Simulation summary

surface reaction Si₃H₈* → SiH₃SiH₂SiH₂* + H* over Si-terminated CoSi₂(111) with a preadsorbed cyclopentadienyl density of 4.0 per nm², supercell area of 1.49 nm² by RPBE//rev-vdW-DF2 (remark: the layer has a lower arrangement that the search missed) -> saddle-point energy with respect to the gaseous reactant 2.30 eV
SiH₂Cl₂(ads) → SiHCl₂(ads) + H(ads) on WSi₂(112) (tetragonal, Si termination, Br precoverage 6.4 nm⁻²), supercell area of 1.24 nm² by r2SCAN+rVV10//rev-vdW-DF2 (remark: the same calculation in rev-vdW-DF2 missed its lab check on clean surfaces' barriers; the layer has a lower arrangement that the search missed; the barrier may be too high, as the path starts above the reactants' lowest state; the surface itself rearranges; the layer rearranges into a higher form than its reference, and a lower one may exist) -> saddle-point energy with respect to the gaseous reactant 1.42 eV
adsorbed HCOOH → adsorbed HCOO + adsorbed H on Ru(101̄5) bearing 2.4 Me-amd ligands per nm², 1.69 nm² cell, Me-amd: N,N'-dimethylacetamidinate by rev-vdW-DF2 (remark: this method missed its lab check on clean surfaces' barriers; any barrier to entering the layer is left out) -> saddle-point energy with respect to the gaseous reactant -0.55 eV
the reaction MoI4* → MoI3* + I* on Si-terminated tetragonal MoSi2(112) precovered with 4.0 N(CH3)2 per nm², 1.24 nm² cell by r2SCAN+rVV10//rev-vdW-DF2 (remark: the same calculation in rev-vdW-DF2 missed its lab check on clean surfaces' barriers; the saddle has no imaginary mode on a rigid slab; the layer rearranges into a higher form than its reference, and a lower one may exist) -> saddle-point energy with respect to the gaseous reactant -0.17 eV